Relaxed structures from a DFT study of these cases:
- an N vacancy with added H near the interface of SiO2 on GaN(1-100)
- an N vacancy near the interface of SiO2 on GaN(1-100)

They can include metastable forms and reference structures, such as a clean host or a free molecule. Learned potentials proposed many of the starting structures, and made any amorphous part.

A periodic cell (Ga80H5N79O70Si35), relaxed in r2SCAN:
269
Lattice="12.7344 0 0 0 10.3688 0 -0.7418 0.9081 25.2844" pbc="T T T"
N 10.893 4.701 0.413
Ga 10.905 2.726 0.59
N 4.571 4.839 0.631
Ga 1.388 8.043 0.605
N 10.847 9.888 0.647
N 1.459 10.035 0.603
Ga 1.402 2.796 0.695
N 7.712 4.604 0.69
N 1.394 4.747 0.674
Ga 10.93 7.936 0.66
Ga 7.735 8.016 0.691
Ga 4.591 2.882 0.809
Ga 4.548 8.059 0.806
N 4.618 10.013 0.829
N 7.694 9.987 0.901
Ga 7.73 2.697 0.951
Ga 12.517 0.236 1.5
Ga 9.334 5.359 1.544
Ga 12.479 5.422 1.475
N 12.508 2.186 1.577
Ga 2.967 5.478 1.6
N 9.337 7.308 1.627
N 12.547 7.374 1.592
Ga 9.344 0.209 1.725
Ga 2.982 0.28 1.696
N 2.98 2.231 1.69
N 9.406 2.153 1.725
Ga 6.172 5.422 1.653
N 2.916 7.42 1.672
N 6.159 7.366 1.685
Ga 6.144 0.264 1.84
N 6.109 2.203 1.839
Ga 12.508 2.819 3.419
N 2.971 4.805 3.439
N 9.347 4.77 3.419
N 12.504 4.781 3.352
Ga 12.531 8.002 3.427
N 12.525 9.967 3.376
Ga 2.965 2.85 3.51
Ga 9.373 2.818 3.523
N 6.155 4.797 3.497
Ga 2.938 8.02 3.503
Ga 6.157 7.993 3.524
Ga 9.348 7.965 3.466
N 9.349 9.924 3.526
N 2.963 9.976 3.502
Ga 6.149 2.848 3.614
N 6.146 9.943 3.612
Ga 1.35 5.421 4.346
Ga 1.349 0.243 4.375
Ga 10.961 0.218 4.382
N 1.354 2.199 4.384
N 10.961 2.175 4.415
Ga 4.548 5.436 4.406
Ga 7.771 5.416 4.399
Ga 10.945 5.414 4.352
N 1.354 7.373 4.415
N 4.537 7.381 4.424
N 7.761 7.36 4.42
N 10.956 7.363 4.389
Ga 4.536 0.241 4.461
Ga 7.769 0.223 4.455
N 4.536 2.196 4.462
N 7.777 2.183 4.453
Ga 1.361 2.825 6.225
Ga 10.943 2.824 6.243
N 1.363 4.781 6.197
N 4.561 4.787 6.244
N 7.771 4.78 6.246
N 10.94 4.779 6.206
Ga 10.955 8.002 6.233
N 1.364 9.963 6.215
N 10.949 9.956 6.223
Ga 4.552 2.833 6.279
Ga 7.772 2.827 6.279
Ga 1.368 8.008 6.252
Ga 4.543 8.008 6.267
Ga 7.756 8.003 6.256
N 4.54 9.958 6.276
N 7.758 9.956 6.276
N 2.949 2.182 7.15
Ga 2.95 5.417 7.146
N 6.164 2.189 7.166
N 9.362 2.191 7.196
N 12.518 2.181 7.165
Ga 6.167 5.418 7.159
Ga 9.369 5.413 7.175
Ga 12.519 5.415 7.159
N -0.2 7.368 7.205
N 2.949 7.37 7.202
N 6.146 7.369 7.164
N 9.364 7.365 7.15
Ga -0.209 10.595 7.161
Ga 2.942 10.596 7.168
Ga 6.147 10.601 7.159
Ga 9.363 10.603 7.157
Ga -0.22 2.826 8.994
Ga 2.958 2.819 8.974
Ga 6.169 2.833 8.996
Ga 9.357 2.84 9.039
N -0.217 4.779 8.999
N 2.957 4.775 8.977
N 6.178 4.786 9.002
N 9.382 4.788 9.031
Ga 6.139 8.008 8.999
Ga 9.364 8.014 8.97
N -0.217 9.947 8.993
N 2.945 9.944 8.996
N 6.139 9.957 8.979
N 9.354 9.971 8.986
Ga -0.184 7.999 9.056
Ga 2.954 7.999 9.056
N 1.37 2.14 9.857
N 4.567 2.17 9.864
Ga 1.367 5.393 9.945
Ga 4.557 5.42 9.888
Ga 7.781 5.405 9.943
N 7.763 7.358 9.853
N 10.945 7.351 9.935
Ga 1.363 10.558 9.943
Ga 4.543 10.579 9.904
Ga 7.733 10.623 9.862
Ga 10.945 10.637 9.908
N 7.748 2.21 9.952
N 10.944 2.222 9.976
Ga 10.97 5.393 10.022
N 4.551 7.371 9.975
N 1.393 7.351 10.086
Ga 7.754 8.036 11.635
Ga 1.379 2.771 11.657
Ga 4.554 2.834 11.662
N 1.379 4.711 11.721
N 4.564 4.791 11.696
Ga 10.844 8.075 11.686
N 4.53 9.937 11.721
N 7.703 9.981 11.659
N 10.895 9.986 11.705
Ga 7.727 2.848 11.807
Ga 10.998 2.848 11.847
N 7.817 4.787 11.807
Ga 4.581 8.004 11.835
N 1.372 9.904 11.764
N 11.024 4.824 11.908
Ga 1.47 8.006 11.957
N 2.975 2.171 12.53
N -0.145 1.993 12.637
N 6.251 7.328 12.614
N 9.306 7.432 12.642
Ga 9.292 10.625 12.569
N 6.103 2.14 12.704
N 9.345 2.18 12.66
Ga 2.954 5.361 12.683
Ga 6.16 5.371 12.656
Ga 6.125 10.547 12.655
Ga 2.958 10.575 12.71
Ga 9.395 5.441 12.823
O -0.335 7.687 12.797
Ga -0.246 10.382 12.816
Ga -0.049 5.2 13.046
N 3.094 7.352 13.082
H 9.338 2.436 13.65
H 0.794 6.113 13.961
Si 2.918 2.792 14.177
O 2.868 4.378 14.181
O 5.989 4.406 14.188
Si 9.202 8.226 14.229
O 6.078 9.543 14.183
O 9.105 9.821 14.168
H 2.841 10.201 14.175
Si 0.044 2.483 14.301
Si 5.782 2.828 14.311
Si 6.369 7.974 14.256
O 12.297 3.982 14.38
Si 12.133 8.47 14.377
O 9.431 5.132 14.617
O 1.564 2.168 14.81
O 4.315 2.31 14.824
O 5.199 7.089 14.94
Si 3.621 7.499 14.868
O 7.835 7.63 14.895
O 10.66 7.916 14.855
O 11.792 1.525 15.168
O 6.745 2.154 15.383
O 0.229 7.876 15.636
O 3.679 8.933 15.676
O 2.824 6.464 15.806
Si 9.384 4.639 16.142
O 10.311 3.329 16.353
Si 11.355 2.152 16.596
O 7.909 4.137 16.555
Si 7.26 2.697 16.811
O 8.196 1.456 17.183
O -0.047 2.712 17.311
O 9.764 5.707 17.294
Si 0.047 7.812 17.282
Si 3.879 9.192 17.282
Si 2.709 6.476 17.434
O 10.738 0.972 17.502
O 2.791 10.339 17.649
O 0.326 9.359 17.656
O 1.148 6.73 17.784
O 6.21 2.945 17.997
O 11.412 7.437 18.043
O 3.575 7.743 17.953
O 5.273 9.634 18.006
O 3.319 5.164 18.144
Si 9.308 1.083 18.247
Si 1.456 10.084 18.533
Si 10.15 6.572 18.592
Si 0.397 2.564 18.856
O 8.971 10.045 18.874
O 1.557 3.6 19.132
O 8.909 7.51 19.055
O 0.908 1.073 19.168
O 9.365 2.286 19.331
O 4.088 2.847 19.333
Si 3.052 4.081 19.328
Si 5.679 2.591 19.472
Si 5.614 9.869 19.604
O 1.835 9.039 19.677
O 6.004 1.054 19.826
O 11.907 2.944 19.812
Si 8.521 8.863 19.845
O 10.494 5.713 19.953
O 6.907 8.976 20.062
Si 10.536 2.413 20.448
O 4.299 9.591 20.533
O 6.355 3.487 20.656
O 3.147 4.699 20.808
Si 2.906 8.8 20.843
O 3.293 7.255 20.904
O 10.789 0.914 20.971
O 8.167 5.387 21.106
O 5.483 5.882 21.223
O 9.415 9.021 21.212
Si 9.771 5.143 21.305
O 10.047 3.551 21.477
Si 6.693 4.83 21.495
Si 3.883 5.918 21.525
O 12.048 9.006 21.76
Si 10.675 9.891 21.79
O 2.047 9.17 22.15
O 10.351 5.796 22.702
Si 0.563 9.307 22.788
O 6.723 4.68 23.12
O 3.476 5.81 23.101
O 0.295 10.893 23.119
O 10.507 10.395 23.312
O 2.621 0.896 23.847
O 8.204 11.056 23.822
O 8.268 6.606 23.945
O 5.422 11.082 23.887
Si 9.875 6.473 24.105
O 5.63 6.803 24.123
Si 6.901 5.837 24.235
O 0.532 8.441 24.15
Si 9.743 1.028 24.285
Si 1.088 1.297 24.265
O 10.101 2.592 24.36
O 0.786 2.862 24.372
Si 4.038 6.625 24.367
O 10.436 7.932 24.377
Si 6.854 1.181 24.545
Si 4.024 1.307 24.503
O 4.069 2.903 24.548
O 3.483 8.109 24.517
H 7.037 8.727 24.467
O 6.944 2.756 24.663
H 0.685 5.991 24.991

A periodic cell (Ga80H5N79O70Si35, charge +1, net moment 1 μB), relaxed in r2SCAN:
269
Lattice="12.7344 0 0 0 10.3688 0 -0.7418 0.9081 25.2844" pbc="T T T"
N 10.903 4.697 0.405
Ga 10.916 2.723 0.576
N 4.58 4.835 0.619
Ga 10.941 7.93 0.639
Ga 1.399 8.038 0.604
N 10.863 9.882 0.628
N 1.474 10.028 0.596
Ga 1.414 2.791 0.676
N 7.722 4.597 0.681
N 1.404 4.743 0.661
Ga 7.75 8.01 0.677
Ga 4.603 2.878 0.791
Ga 4.561 8.058 0.8
N 4.632 10.01 0.82
Ga 7.744 2.689 0.933
N 7.709 9.981 0.889
Ga 12.529 0.231 1.48
Ga 9.345 5.354 1.528
Ga 12.489 5.417 1.457
N 12.52 2.181 1.563
Ga 6.183 5.418 1.635
Ga 2.977 5.474 1.584
N 9.351 7.302 1.618
N 12.554 7.368 1.584
Ga 9.359 0.202 1.706
Ga 2.996 0.277 1.683
N 9.418 2.146 1.713
N 2.992 2.227 1.675
N 2.929 7.415 1.669
N 6.174 7.362 1.675
Ga 6.161 0.259 1.824
N 6.123 2.197 1.823
N 12.513 4.777 3.341
Ga 12.519 2.814 3.399
N 2.98 4.803 3.428
N 9.358 4.764 3.407
Ga 12.538 7.998 3.414
N 12.536 9.962 3.365
Ga 2.977 2.847 3.49
Ga 9.384 2.812 3.504
N 6.165 4.793 3.483
Ga 2.949 8.017 3.493
Ga 6.173 7.99 3.509
Ga 9.362 7.96 3.452
N 9.363 9.917 3.513
N 2.976 9.974 3.494
Ga 6.162 2.844 3.592
N 6.162 9.938 3.601
Ga 1.359 5.42 4.324
Ga 10.954 5.409 4.332
Ga 1.359 0.241 4.354
Ga 4.553 0.24 4.44
Ga 7.784 0.217 4.438
Ga 10.972 0.213 4.365
N 1.365 2.197 4.369
N 4.549 2.193 4.446
N 7.788 2.176 4.437
N 10.972 2.169 4.402
Ga 4.559 5.434 4.383
Ga 7.78 5.412 4.375
N 1.361 7.371 4.409
N 4.552 7.378 4.414
N 7.777 7.355 4.418
N 10.966 7.358 4.388
Ga 1.369 2.827 6.2
Ga 10.95 2.818 6.221
N 1.369 4.783 6.186
N 4.57 4.787 6.23
N 7.774 4.774 6.225
N 10.946 4.774 6.194
Ga 1.373 8.01 6.237
Ga 4.563 8.01 6.245
Ga 7.775 7.999 6.247
Ga 10.964 7.997 6.225
N 10.959 9.95 6.216
N 1.373 9.964 6.204
Ga 4.566 2.834 6.253
Ga 7.78 2.82 6.254
N 7.774 9.949 6.269
N 4.56 9.958 6.262
N -0.206 2.18 7.149
N 2.96 2.189 7.128
Ga -0.21 5.415 7.134
Ga 2.96 5.421 7.115
Ga 6.176 5.417 7.135
Ga 9.367 5.407 7.142
Ga -0.202 10.595 7.14
Ga 2.959 10.605 7.13
Ga 6.166 10.598 7.144
Ga 9.375 10.592 7.148
N 6.175 2.186 7.152
N 9.368 2.179 7.176
N -0.192 7.368 7.216
N 2.961 7.373 7.182
N 6.162 7.367 7.16
N 9.381 7.359 7.168
Ga 2.976 2.833 8.939
Ga -0.22 2.823 8.966
Ga 6.181 2.831 8.972
Ga 9.353 2.817 9.006
N -0.215 4.782 8.991
N 2.963 4.79 8.959
N 6.18 4.785 8.986
N 9.363 4.77 8.994
Ga 2.984 8.024 9.008
Ga 6.163 8.009 8.986
Ga 9.379 8.002 8.992
N -0.201 9.952 8.986
N 2.967 9.964 8.966
N 6.161 9.957 8.974
N 9.367 9.953 8.992
Ga -0.184 8.011 9.058
N 1.385 2.177 9.839
N 4.576 2.183 9.845
N 7.753 2.197 9.943
N 10.941 2.176 9.935
Ga 1.381 5.431 9.888
Ga 4.566 5.433 9.858
Ga 7.777 5.393 9.925
Ga 10.934 5.388 9.946
N 7.775 7.347 9.873
Ga 1.387 10.592 9.888
Ga 4.563 10.595 9.876
Ga 7.75 10.611 9.869
Ga 10.956 10.589 9.911
N 10.973 7.345 10.007
N 4.559 7.385 9.957
N 1.416 7.382 10.069
Ga 1.391 2.843 11.618
Ga 4.568 2.848 11.637
N 1.37 4.835 11.713
N 4.556 4.806 11.672
Ga 7.759 8.024 11.654
N 1.422 9.932 11.717
N 10.946 9.912 11.746
N 4.542 9.961 11.699
N 7.728 9.966 11.677
Ga 7.725 2.819 11.796
Ga 10.947 2.798 11.769
N 7.786 4.762 11.79
N 10.89 4.763 11.803
Ga 4.612 8.032 11.8
Ga 10.86 8.002 11.811
Ga 1.655 8.074 11.88
N 2.973 2.238 12.507
N -0.143 2.091 12.561
N 9.343 2.128 12.647
Ga 6.146 5.367 12.641
N 6.23 7.323 12.609
Ga 9.321 10.567 12.618
N 6.098 2.143 12.695
Ga -0.221 5.203 12.724
Ga 2.992 5.396 12.667
N 9.285 7.393 12.711
Ga -0.178 10.464 12.748
Ga 2.991 10.639 12.7
Ga 6.138 10.552 12.651
Ga 9.32 5.4 12.825
N 3.071 7.381 13.073
O 12.274 7.135 13.196
H 9.365 2.413 13.629
Si 0.084 2.604 14.216
Si 2.924 2.852 14.164
O -0.127 4.183 14.212
O 2.879 4.444 14.178
O 6.004 4.415 14.178
O 6.037 9.539 14.168
O 9.142 9.756 14.213
H 2.879 10.256 14.159
Si 5.788 2.838 14.305
Si 6.289 7.964 14.255
Si 9.12 8.165 14.313
O 9.49 5.01 14.598
O 1.566 2.207 14.764
O 4.31 2.348 14.807
O 5.104 7.082 14.919
Si 11.882 7.144 14.9
Si 3.552 7.565 14.891
O 7.723 7.593 14.918
O 11.728 1.774 15.07
O 10.399 7.695 15.136
H 11.973 5.766 15.324
O 6.746 2.146 15.366
O 3.677 9.002 15.671
O 2.668 6.583 15.811
O 0.08 8.028 15.849
Si 9.428 4.665 16.178
O 10.503 3.512 16.532
O 7.982 4.078 16.543
Si 11.434 2.221 16.604
Si 7.286 2.663 16.798
O 8.217 1.413 17.14
O 0.114 2.596 17.279
O 9.697 5.827 17.268
Si 3.86 9.265 17.287
O 10.765 1.013 17.418
Si 2.653 6.569 17.461
Si -0.002 7.949 17.501
O 2.744 10.39 17.627
O 1.129 6.859 17.922
O 3.584 7.801 17.93
O 0.25 9.49 17.871
O 6.239 2.942 17.972
O 5.24 9.711 18.027
O 3.286 5.237 18.102
Si 9.346 1.041 18.193
O 11.361 7.492 18.195
Si 10.092 6.582 18.64
Si 1.484 10.184 18.627
O 9.068 9.967 18.772
Si 0.447 2.612 18.865
O 1.519 3.74 19.148
O 8.835 7.471 19.137
O 4.06 2.896 19.216
O 1.042 1.187 19.312
O 9.35 2.203 19.323
Si 3.047 4.148 19.292
Si 5.645 2.638 19.436
Si 5.612 9.927 19.625
O 11.859 2.974 19.682
O 1.91 9.108 19.715
O 5.961 1.117 19.842
Si 8.537 8.893 19.835
O 10.466 5.662 19.943
O 6.934 9.075 20.047
Si 10.55 2.389 20.403
O 6.29 3.547 20.62
O 4.345 9.607 20.599
O 3.228 4.713 20.78
O 10.898 0.91 20.926
O 3.305 7.265 20.877
Si 2.95 8.818 20.889
O 8.176 5.346 21.13
O 5.521 5.957 21.233
O 9.436 9.077 21.189
Si 9.774 5.097 21.312
O 10.065 3.505 21.456
Si 6.681 4.849 21.496
Si 3.918 5.947 21.514
O 12.073 8.986 21.757
Si 10.721 9.905 21.766
O 2.074 9.137 22.193
O 10.366 5.758 22.7
Si 0.578 9.281 22.8
O 6.684 4.675 23.119
O 3.493 5.824 23.084
O 0.313 10.869 23.119
O 10.531 10.419 23.28
O 2.638 0.893 23.837
O 8.221 11.043 23.808
O 8.277 6.578 23.924
O 5.438 11.073 23.877
Si 9.883 6.459 24.09
O 5.641 6.816 24.134
Si 6.901 5.832 24.227
O 0.527 8.414 24.16
Si 9.757 1.03 24.265
Si 1.104 1.287 24.255
O 10.108 2.594 24.347
O 0.795 2.851 24.358
Si 4.048 6.629 24.359
O 10.433 7.924 24.356
Si 6.872 1.173 24.529
Si 4.041 1.303 24.491
O 4.089 2.898 24.534
O 3.486 8.11 24.515
H 7.069 8.718 24.455
O 6.969 2.747 24.647
H 0.694 5.99 24.979

A periodic cell (Ga80H5N79O70Si35, charge +1, net moment 1 μB), relaxed in r2SCAN:
269
Lattice="12.7344 0 0 0 10.3688 0 -0.7418 0.9081 25.2844" pbc="T T T"
N 10.893 4.691 0.406
Ga 10.915 2.719 0.578
N 4.573 4.845 0.615
Ga 10.941 7.927 0.638
Ga 1.401 8.043 0.603
N 10.86 9.881 0.643
N 1.473 10.033 0.595
Ga 1.413 2.795 0.676
N 7.708 4.61 0.68
N 1.401 4.748 0.662
Ga 7.746 8.017 0.683
Ga 4.6 2.887 0.791
Ga 4.558 8.065 0.802
N 4.631 10.018 0.821
Ga 7.741 2.7 0.935
N 7.708 9.987 0.893
Ga 12.53 0.236 1.486
Ga 9.338 5.359 1.528
Ga 12.485 5.421 1.457
N 12.521 2.186 1.568
Ga 6.172 5.428 1.637
Ga 2.972 5.482 1.587
N 9.35 7.308 1.62
N 12.555 7.372 1.584
Ga 9.357 0.208 1.714
Ga 2.995 0.284 1.684
N 2.991 2.235 1.678
N 9.416 2.153 1.717
N 2.928 7.423 1.675
N 6.168 7.372 1.681
Ga 6.159 0.268 1.827
N 6.121 2.207 1.825
N 12.517 4.787 3.344
Ga 12.524 2.825 3.404
N 2.982 4.814 3.432
N 9.36 4.776 3.41
Ga 12.543 8.008 3.416
N 12.542 9.972 3.371
Ga 9.388 2.823 3.508
Ga 2.98 2.858 3.494
N 6.165 4.806 3.486
Ga 2.952 8.029 3.499
Ga 6.173 8.002 3.515
Ga 9.365 7.971 3.455
N 9.367 9.929 3.521
N 2.979 9.985 3.497
Ga 6.164 2.856 3.595
N 6.165 9.951 3.606
Ga 1.362 5.432 4.331
Ga 10.959 5.422 4.334
Ga 7.787 0.232 4.442
Ga 10.979 0.226 4.37
Ga 1.366 0.253 4.361
Ga 4.555 0.253 4.446
N 1.369 2.21 4.377
N 7.791 2.191 4.442
N 10.977 2.183 4.409
Ga 4.561 5.448 4.389
Ga 7.783 5.425 4.378
N 1.366 7.384 4.417
N 4.553 7.393 4.425
N 7.778 7.37 4.42
N 10.971 7.371 4.391
N 4.552 2.207 4.451
Ga 1.381 2.843 6.209
Ga 10.963 2.837 6.227
N 1.379 4.799 6.195
N 4.577 4.804 6.235
N 7.784 4.794 6.229
N 10.958 4.793 6.199
Ga 1.385 8.025 6.247
Ga 7.779 8.018 6.249
Ga 10.975 8.016 6.228
N 1.385 9.98 6.213
N 10.972 9.969 6.222
Ga 7.789 2.839 6.258
Ga 4.574 2.85 6.26
Ga 4.566 8.026 6.259
N 4.565 9.975 6.269
N 7.782 9.969 6.274
N 2.971 2.205 7.141
Ga -0.2 5.434 7.145
Ga 2.97 5.44 7.126
Ga 6.185 5.438 7.137
Ga 9.379 5.429 7.144
Ga -0.187 10.614 7.149
Ga 2.968 10.62 7.147
Ga 6.172 10.618 7.147
Ga 9.386 10.616 7.148
N -0.195 2.201 7.162
N 6.184 2.206 7.157
N 9.38 2.203 7.182
N -0.182 7.387 7.223
N 2.968 7.393 7.206
N 6.17 7.388 7.17
N 9.388 7.382 7.165
Ga -0.195 2.847 8.98
Ga 2.994 2.848 8.953
Ga 9.372 2.849 9.012
Ga 6.195 2.856 8.976
N -0.201 4.807 9.008
N 2.979 4.807 8.97
N 6.195 4.809 8.984
N 9.382 4.801 9.001
Ga 2.988 8.04 9.046
Ga 6.171 8.033 8.998
Ga 9.388 8.035 8.982
N -0.182 9.976 8.997
N 2.979 9.98 8.985
N 6.17 9.98 8.977
N 9.384 9.986 8.993
Ga -0.161 8.033 9.065
N 1.406 2.188 9.856
N 4.597 2.202 9.86
N 7.771 2.23 9.944
Ga 7.789 5.427 9.918
Ga 1.401 5.46 9.899
Ga 4.585 5.454 9.865
N 7.793 7.381 9.879
Ga 1.405 10.597 9.922
Ga 4.577 10.612 9.892
Ga 7.76 10.643 9.86
Ga 10.976 10.633 9.905
N 10.962 2.219 9.952
Ga 10.947 5.421 9.962
N 4.575 7.405 9.982
N 10.979 7.378 9.992
N 1.42 7.405 10.107
Ga 1.439 2.858 11.631
Ga 4.605 2.864 11.654
N 1.409 4.846 11.719
N 4.594 4.823 11.674
Ga 7.787 8.065 11.658
N 4.565 9.978 11.714
N 7.745 10.005 11.664
N 10.97 9.979 11.744
Ga 10.982 2.844 11.789
Ga 7.751 2.868 11.792
N 7.805 4.811 11.777
N 10.908 4.817 11.845
Ga 4.623 8.049 11.834
Ga 10.88 8.075 11.763
N 1.431 9.936 11.757
Ga 1.574 8.053 11.981
N 3.013 2.239 12.527
N -0.099 2.159 12.596
N 9.37 2.194 12.647
N 6.275 7.363 12.631
Ga 9.334 10.642 12.578
N 6.146 2.172 12.713
Ga -0.174 5.205 12.726
Ga 3.032 5.406 12.668
Ga 6.175 5.406 12.65
N 9.342 7.474 12.736
Ga 3.013 10.634 12.723
Ga 6.162 10.58 12.659
Ga 9.308 5.468 12.839
Ga -0.159 10.524 12.773
O -0.277 7.279 13.048
N 3.103 7.368 13.117
H 9.373 2.45 13.639
Si 2.99 2.858 14.181
O 2.945 4.445 14.173
O 6.013 4.45 14.18
O 6.039 9.579 14.182
O 9.077 9.902 14.191
H 2.925 10.267 14.189
Si 0.163 2.662 14.258
Si 5.844 2.871 14.322
O -0.03 4.251 14.273
Si 6.348 8.014 14.276
Si 9.166 8.319 14.314
H 11.263 5.781 14.523
O 9.083 5.143 14.617
Si 11.8 7.114 14.68
O 1.634 2.24 14.819
O 4.375 2.351 14.825
O 5.202 7.091 14.948
Si 3.624 7.485 14.923
O 7.799 7.716 14.951
O 11.835 1.777 15.078
O 10.561 8.047 15.078
O 6.825 2.241 15.406
O 3.673 8.927 15.693
O 0.135 7.241 15.832
O 2.85 6.452 15.888
O 10.118 3.335 16.12
Si 9.208 4.671 16.153
Si 11.219 2.245 16.497
O 7.815 4.189 16.8
Si 7.174 2.716 16.916
O 10.612 0.94 17.211
O 9.812 5.733 17.221
Si 3.907 9.194 17.297
O 8.049 1.46 17.367
O -0.367 2.934 17.384
Si 2.821 6.421 17.532
Si 0.125 7.557 17.452
O 0.468 9.129 17.502
O 2.82 10.345 17.643
O 6.012 2.908 18.001
O 1.282 6.577 18.015
O 3.632 7.747 17.989
O 5.31 9.643 17.987
Si 9.335 1.056 18.202
O 3.48 5.114 18.209
O 11.501 7.295 18.255
Si 1.434 10.038 18.423
Si 10.141 6.49 18.624
O 0.699 1.017 18.842
Si 0.329 2.58 18.801
O 1.613 3.496 18.905
O 9.093 10.022 18.884
O 8.933 7.478 19.046
O 9.61 2.29 19.213
Si 3.039 4.026 19.35
Si 5.633 2.54 19.527
O 4.039 2.777 19.521
Si 5.642 9.838 19.596
O 1.802 9.131 19.683
Si 8.571 8.844 19.836
O 6.021 1.016 19.856
O 10.408 5.563 19.94
O 12.072 2.918 20.016
O 6.955 8.963 20.022
Si 10.625 2.378 20.477
O 4.316 9.53 20.499
O 6.377 3.43 20.668
O 2.96 4.692 20.812
O 3.232 7.229 20.837
Si 2.893 8.791 20.812
O 10.798 0.865 20.976
O 8.111 5.354 21.137
O 5.378 5.78 21.181
O 9.437 8.974 21.22
Si 9.705 5.055 21.325
O 9.988 3.463 21.485
Si 6.631 4.791 21.504
Si 3.78 5.888 21.498
O 12.068 8.969 21.769
Si 10.693 9.848 21.804
O 2.068 9.139 22.148
O 10.322 5.734 22.696
Si 0.586 9.283 22.79
O 6.651 4.675 23.129
O 3.425 5.836 23.088
O 0.315 10.872 23.108
O 10.526 10.367 23.322
O 2.638 0.893 23.836
O 8.223 11.044 23.812
O 8.258 6.583 23.926
O 5.44 11.084 23.879
Si 9.864 6.447 24.09
O 5.615 6.815 24.103
Si 6.879 5.84 24.225
O 0.548 8.424 24.155
Si 9.76 1.017 24.278
Si 1.102 1.289 24.251
Si 4.023 6.638 24.348
O 10.124 2.579 24.352
O 0.796 2.853 24.359
O 10.434 7.904 24.36
Si 6.875 1.179 24.533
Si 4.039 1.308 24.492
O 4.087 2.904 24.534
O 3.477 8.123 24.516
H 7.051 8.715 24.462
O 6.98 2.753 24.65
H 0.693 5.995 24.98
